Calculated properties

indium zinc oxide (amorphous, 5 In per 1 Zn), O atom (bonded to 3 In and 1 Zn; 2.34 Å from the defect) at an O vacancy holding two H (charge +2; as one H on metal and a hydroxyl; the missing O was bonded to 3 In; nearest metals In at 2.0 Å, In at 2.1 Å, In at 2.3 Å, Zn at 3.4 Å and In at 3.6 Å)
functional: LAK on r2SCAN geometries
remark: such values missed their lab check; a learned potential made the glass; the sign means little, as η is near 1
C_Q (e²qQ/h) of ¹⁷O: -0.98 MHz

monoclinic Ga2O3, O_{i}-Hf_{Ga}, in its lowest form at each charge
functional: r²SCAN
remark: not checked against measurements
defect relaxation volume in charge state -1 at E_F = E_VBM: 18.4 Å^3
relaxation volume at charge -1, Fermi level at the bottom of the conduction band: 11.2 Å^3
∂E^f/∂ε_biax, (001) plane, tensile ε > 0, q = -1, E_F = VBM: -301 meV/%
dE_f/dε (uniaxial stress ∥ [100], tensile ε > 0, q = -1, E_F = E_VBM): -50 meV/%

MgO (bulk) (Fm-3m), etch reaction MgO(s) + 2 HCl(g) + en(g) → MgCl2(en)(g) + H2O(g) (en = ethylenediamine)
functional: ωB97M-V//r2SCAN+rVV10
remark: only r2SCAN+rVV10 has a lab check's verdict
overall ΔE per removed atom: -0.80 eV

pristine (111) facet of Al, ordered monolayer of the phosphonic acid C7H9O3P (R-PO(OH)2 → RPO3H* + ½ H2, R = benzyl)
functional: BEEF-vdW on rev-vdW-DF2 geometries
remark: this kind of calculation missed its lab check
surface density that minimises the energy per adsorbed molecule (3.63, 4.15 and 4.84 compared): 3.63 molecules/nm²

the reaction Rh(CH2CHCHCH2)(Cp)* + O* → Rh(CH2CHCHCH)(Cp)* + OH* on Rh(111) precovered with 10.2 O per nm², 1.57 nm² cell
functional: harmonic transition-state theory on RPBE//rev-vdW-DF2
remark: an adsorbate's ring lies on the surface, and has nearly left its metal; only an estimate, as no saddle converged; may be too fast, as any rise to the separated fragments isn't counted
log₁₀(k_1/s⁻¹), forward step, per site with θ = 1 for each adsorbed reactant, T = 200 °C: 13.0
log₁₀(k_1/s⁻¹), forward step, per site with θ = 1 for each adsorbed reactant, T = 300 °C: 13.1
log₁₀(k_1/s⁻¹), forward step, per site with θ = 1 for each adsorbed reactant, T = 400 °C: 13.1

extra Ca atom in amorphous phosphosilicate with eight Si per P, charge +2, Fermi level at mid-gap, mean over cells' lowest sites
functional: r2SCAN+rVV10 on r2SCAN geometries
remark: not checked against measurements; the glass is a bond-switching model
E_sol (ref. bulk Ca): -2.70 eV
solution energy (atomic Ca reference): -4.93 eV

Sn at the Σ5 symmetric tilt grain boundary on the (310) plane with [001] tilt axis in fcc Ir, substituting for Ir 2.3 Å from the boundary plane, one solute atom per 0.94 nm²
functional: r²SCAN
remark: this method missed its lab check
solute segregation energy, referenced to a substitutional site in bulk Ir (negative values favour segregation): -0.41 eV

aqueous Si-N scission with H2PO4⁻ as the etching species (Si(CH3)2(NH2)-NHSiH3 cluster for SiCN), 3 further explicit waters, etchant at 1 mol/L, associative path
functional: B3LYP-D4/C-PCM
remark: this method missed its lab check; ωB97M-V's Si-N barriers are far below those from measured etch rates
free-energy increase ΔG at 25 °C between the two states identified by ωB97M-V as setting the barrier: 41.7 kJ mol⁻¹

Si diffusion along the coincidence interface of Mo(001) with TiN(001), matched at 8:9 surface cells, rotated by 45°, TiN strained by -0.7% and -0.7%
functional: RPBE
remark: the same calculation in r2SCAN missed its lab check; an idealized interface
excess energy of Si on a substitutional site over the most favorable Si configuration there: 0.00 eV
energy of the Si–vacancy complex on Mo sites above the most stable Si configuration there: 0.66 eV
relative energy of the Si interstitial or interstitialcy, referenced to the most stable Si state there: 1.54 eV

gaseous SiEt(OMe), name: ethyl(methoxo)silicon
functional: binary-encounter-Bethe (BEB) theory on G0W0 levels//ωB97X-D3(BJ)
remark: this method missed its lab check
maximum total EI cross section: 14.6 Å²

β-Ga2O3 (C2/m) with substitutional Pb_Ga at a concentration of 1.6×10²¹ cm⁻³ (4.17% of Ga sites), periodic array of neutral dopants, site beside 6 O, at the undoped r2SCAN lattice, site symmetry m, no spin-orbit coupling
functional: HSE06 on r2SCAN geometries
remark: not checked against measurements; another form is close in energy, and other methods may prefer it
doping-induced energy shift of the lowest VBM sublevel, minority spin: -0.029 eV
VBM spectral weight in the lowest of its split levels (minority spin): 17 %
doping-induced shift of the second-lowest level of the split valence band edge (minority spin): 0.035 eV
2nd-lowest E_v sublevel spectral weight (minority spin): 67 %

GaInO4Zn (P2/m), V_{O}-V_{O}, Ga and Zn ordered in rows, charge +1, spin 1/2, on the O site with 3 In and 1 Zn at a mean 2.12 Å and the O site with 3 In and 1 Zn at a mean 2.12 Å, about C2h symmetry, nucleus: O with 1 Zn at 1.98 Å and 3 In at 2.15 to 2.17 Å, 3.91 Å from the atom with the most spin, mean of 4 alike
functional: DD-PBE0 on HSE06 geometries
remark: this charge is never the stable one; the sign means little, as η is near 1
¹⁷O quadrupolar coupling constant C_Q: 1.06 MHz

Sr-doped tetragonal (P42/nmc) Hf0.25Zr0.75O2 with Sr on 6.25% of cation sites and compensating vacancies on 3.12% of O sites, stress-free, one quasi-random Zr23Hf7Sr2O62 cell
functional: r2SCAN+rVV10
remark: the tetragonal cell is distorted, and is tetragonal only on average; nearer to cubic than to tetragonal
effective coordination number of Sr: 8.1
average first-shell bond length of Sr: 2.530 Å
effective coordination number of Zr: 6.8
average first-shell bond length of Zr: 2.154 Å
effective coordination number of Hf: 6.5
average first-shell bond length of Hf: 2.127 Å

NZr (Fm-3m), in tension along [110], other stresses relaxed
functional: r²SCAN
remark: past the first instability in r2SCAN
stored elastic energy at 22.5% elongation: 451.9 meV per atom
stored elastic energy at 25% elongation: 526.6 meV per atom
stored elastic energy at 27.5% elongation: 601.8 meV per atom
stored elastic energy at 30% elongation: 677.4 meV per atom
stored elastic energy at 32.5% elongation: 753.4 meV per atom
stored elastic energy at 35% elongation: 829.7 meV per atom

wurtzite Al0.67Sc0.33N co-doped with Mg (2.08% of cation sites) and Si (2.08% of cation sites), stress-free, one quasi-random Al30Sc16SiMgN48 cell, lowest unconstrained path found for polarization reversal in 48 formula units
functional: HSE06 on r2SCAN+rVV10 geometries
remark: not checked against measurements
ferroelectric switching barrier: 58.9 meV per formula unit

bare NiSi(010), in the setting Pnma, whose b is the shortest axis, In atom (bonded to Cl, and to Si of the surface) of intact adsorbed InCl3, coverage 0.89 per nm²
functional: RPBE ΔSCF on r2SCAN+rVV10 geometries
remark: not checked against measurements; the thin slab distorts; the surface is metastable, as it has a lower form; partly dissociated, with a bond stretched by over 18%; at best metastable, as a reacted form is lower
In 3d5/2 BE shift from In with 3 bonded Cl neighbors in InCl3 vapor (WF of the adsorbate-free surface added): -4.18 eV

amorphous InGaZnO_x (In/Ga/Zn molar ratio 3/1/1), In atom (bonded to 5 O; 2.51 Å from the defect) at interstitial H (charge +1; as a hydroxyl; nearest metals In at 2.5 Å, Ga at 2.6 Å, In at 2.7 Å, In at 2.7 Å and In at 2.7 Å)
functional: LAK on r2SCAN geometries
remark: such values missed their lab check, which had only other elements; a learned potential made the glass; the sign means little, as η is near 1
QCC C_Q for In-115: 207 MHz

zinc blende GaP, H_{i}-V_{Ga}, charge -1, spin 1/2, about Cs symmetry, nucleus: Ga with 4 P at 2.34 to 2.39 Å, 5.83 Å from the atom with the most spin, mean of 2 alike
functional: HSE
remark: the isotropic part lacks core polarization
smallest-magnitude principal value of the ⁶⁹Ga hyperfine tensor: 27.4 MHz
intermediate-magnitude principal value of the ⁶⁹Ga hyperfine tensor: 27.9 MHz
principal value of A(⁶⁹Ga) with the greatest magnitude: 40.7 MHz

three-step thermal ALD of ZrAl3 (ZrF4 pulse, then Al(CH3)2Cl pulse, then H2 pulse) on Al-terminated D023-ZrAl3(110), doses: 10 Pa for 2 s then 100 Pa for 10 s then 100 Pa for 10 s, with 5 s purges
functional: a mean-field microkinetic model on r2SCAN+rVV10//rev-vdW-DF2 (worse than guessing on published processes)
remark: this model missed its lab check; saturation is unsure, as dense layers rebuild the surface; no growth of ZrAl3, with solid ZrC favoured; that may be false, as this functional puts deposition too far uphill; not yet steady
net growth per cycle of aluminum at a deposition temperature of 200 °C: 0.037 atoms/nm²
net growth per cycle of zirconium at a deposition temperature of 200 °C: 0.017 atoms/nm²

α-cristobalite SiO2(101) with 4.9 single silanols per nm², band of the O-H stretch of weakly hydrogen-bonded OH bonded to Si (3 modes per cell) at the reacting site after the step O-MoCl4* + BEt3 → O-MoEtCl3* + BEt2Cl (earlier: MoCl5 binds at O-H and loses Cl as HCl), 1.6 nm² cell
functional: GGA-PBEsol
remark: the product may have lower forms
mean bond distance of the stretching bonds: 0.981 Å

indium gallium oxide (amorphous, 1 In per 2 Ga), 48 Ga atoms, defect-free, quenched sample 5
functional: r²SCAN
remark: not checked against measurements; a learned potential made the glass
rms deviation of per-atom initial-state Ga 1s shifts from their mean: 0.21 eV
initial-state min(E_B) − ⟨E_B⟩ for Ga 1s: -0.38 eV
highest Ga 1s binding energy shift from the atoms' average in the initial-state approximation: 0.40 eV

gaseous HfOBr, name: bromooxohafnium
functional: G0W0@ωB97X-D3(BJ)//ωB97X-D3(BJ)
remark: not checked against measurements
electron binding energy of occupied level 1, numbered downward from the highest with degenerate levels taken together: 7.9 eV
electron binding energy of occupied level 2, numbered downward from the highest with degenerate levels taken together: 10.7 eV
electron binding energy of occupied level 3, numbered downward from the highest with degenerate levels taken together: 11.1 eV
electron binding energy of occupied level 4, numbered downward from the highest with degenerate levels taken together: 11.6 eV
electron binding energy of occupied level 5, numbered downward from the highest with degenerate levels taken together: 11.7 eV
electron binding energy of occupied level 6, numbered downward from the highest with degenerate levels taken together: 12.4 eV

indium zinc oxide (amorphous, 2 In per 1 Zn), O atom (neighbours In at 2.14 Å (which has 5 O), In at 2.19 Å (5 O), In at 2.24 Å (6 O), In at 2.28 Å (6 O)), defect-free, quenched sample 1, 1 eV broadening, energy scale calibrated to ZnO's measured peak
functional: r2SCAN with a full core hole
remark: such values missed their lab check; a learned potential made the glass
O K-edge XANES onset energy at σ = 0.25 Mb: 531.66 eV
center of gravity of the O K-edge absorption from 528 to 548 eV: 538.07 eV
O K-edge XANES peak energy (peak 1 of 3): 534.1 eV
position of the 2nd of 3 oxygen K-edge absorption peaks: 536.9 eV
O K-edge absorption peak energy (3rd of 3 peaks): 542.5 eV

Y,H-codoped monoclinic HfO2 (P21/c) with Y on 6.25% of cation sites and H on 3.12% of anion sites, stress-free, one quasi-random Hf30Y2O62H2 cell
functional: HSE06 on r2SCAN+rVV10 geometries
remark: not checked against measurements
E_HOMO − E_HOMO(polar Pca2_1 phase), anion-aligned: 0.01 eV
conduction band minimum relative to that of the polar Pca21 phase (aligned at the anions): -0.12 eV

monolayer of WS2, one impact of a neutral 15 eV Ar atom, incident along the normal, aimed at a point 0.1 Å from the middle of the widest gap between the top atoms, on a line that passes 1.73 Å from S at the top and 1.87 Å from S at the top, slab at 0 K
functional: r2SCAN molecular dynamics
remark: one trajectory, not a mean
largest depth attained by Ar along the inward normal from the uppermost host atom (negative above it): -0.43 Å
projectile–S distance of closest approach: 2.12 Å
projectile–W distance of closest approach: 2.72 Å
highest recoil energy among the slab's sulfur atoms: 0.93 eV
highest recoil energy among the slab's tungsten atoms: 1.13 eV

silicon (110) surface, fully hydrogen-terminated with one H per top Si atom, after adsorbing 1.6 HF per nm², removal of one surface atom as SiF2(g), 1.25 nm² cell
functional: rev-vdW-DF2//r2SCAN+rVV10
remark: not checked against measurements; a rebuilt layer, which a real surface needn't reach; an upper bound
removal energy at the easiest site found, with any ligands taken from the surface: 1.47 eV

amorphous InGaZnO_x (In/Ga/Zn molar ratio 4/1/1), O atom (bonded to 2 In and 1 Ga; 2.76 Å from the defect) at an O vacancy holding two H (charge +2; as one H on metal and a hydroxyl; the missing O was bonded to 4 In; nearest metals In at 2.1 Å, In at 2.3 Å, In at 2.5 Å, In at 2.6 Å and Ga at 3.3 Å)
functional: r²SCAN
remark: such values missed their lab check; a learned potential made the glass
C_Q (e²qQ/h) of ¹⁷O: 5.64 MHz
electric-field-gradient (EFG) asymmetry η: 0.20

amorphous InGaZnO_x (In/Ga/Zn molar ratio 2/1/1), H atom (neighbours Ga at 1.60 Å (which has 3 O), In at 2.10 Å (4 O); nearest O at 2.60 and 2.60 Å) at an O vacancy holding one H (charge -1; as H on metal; the missing O was bonded to 2 In and 1 Ga; nearest metals In at 2.0 Å, In at 2.1 Å, Ga at 2.1 Å, Zn at 2.7 Å and Zn at 3.2 Å)
functional: HSE06 on r2SCAN geometries
remark: such values missed their lab check, which had only other elements; a learned potential made the glass; it may ionize in a larger cell; metals trap two of the electrons, and in HSE06 such forms are almost never as stable as charge +1
nuclear quadrupole coupling constant C_Q of ²H: 0.082 MHz
electric-field-gradient (EFG) asymmetry η: 0.11

Ru (P63/mmc), random substitution of ruthenium by tungsten, 12.0 per 100 lattice sites
functional: r2SCAN on PBEsol geometries
estimated relative weight of Ru states in the Fermi-level PDOS: 90 %
estimated relative weight of W states in the Fermi-level PDOS: 10 %

NTa (Fm-3m), random substitution of nitrogen by chlorine, 12.0 per 100 lattice sites, or 24% of the N sites
functional: GGA-PBEsol
remark: the perfect host distorts too; part may come from the host's own distortion; the lattice partly rebuilt itself on relaxing; a cell changed shape, which a film might not allow; not fully relaxed
root-mean-square displacement of atoms from their ideal lattice positions: 0.83 Å
maximum principal strain across cells, referenced to the volume-matched perfect crystal, with an uncertainty of up to 2 percentage points: 15.7 %

beta-Si3N4 (P63/m), As on N's site, 6h N site, charge -2, As relaxed off the site, no free-carrier scattering, 1e20 defects/cm³, 300 K, relaxation-time approximation
functional: PBEsol (partly with r2SCAN force constants) + T-matrix and Boltzmann transport
remark: the same calculation in r2SCAN missed its lab check on dopants that give free carriers; the defect's scattering is probably a little low; may not be converged in the phonon mesh; this method makes the pure crystal's conductivity far too high
phonon frequency f_50 at 50% of the accumulated κ_ph: 2.5 THz
phonon mean free path ℓ at which the normalised accumulated κ is 50%: 270 nm

gallium zinc oxide (amorphous, 1 Ga per 5 Zn), O atom (bonded to 1 Ga and 3 Zn; 3.36 Å from the defect) (the lower in coupling of 2 such) at an O vacancy (charge +2; the missing O was bonded to 2 Ga and 1 Zn; nearest metals Ga at 1.9 Å, Zn at 2.2 Å, Zn at 3.3 Å, Zn at 3.5 Å and Zn at 3.5 Å)
functional: HSE06 on r2SCAN geometries
remark: such values missed their lab check; a learned potential made the glass; includes a lasting rearrangement of the glass
C_Q (e²qQ/h) of ¹⁷O: -3.79 MHz